| formula | space group | system | method | remark | result |
|---|---|---|---|---|---|
| TiPtSi2 | Pmn21 | - | r2SCAN meta-GGA | - | electronic density of states near the Fermi level (within about 0.2 eV) 0.391 states/eV per atom |
| CdI2-type hafnium disulfide | - | atomically thin sheet, layer count 1 | vdW-DF-cx | - | ionization energy 6.3 eV |
| Fe2PtNi | P4/mmm | - | PET-OMat-S (machine-learned potential) | - | elastic stiffness coefficient c$_{44}$ 117.7 GPa; VRH Poisson's ratio 0.279 |
| MgCdZnO3 | P3m1 | - | DFT-LDA | doubtful: it includes the strain energy of another functional's geometry | formation energy -1.8 eV/atom |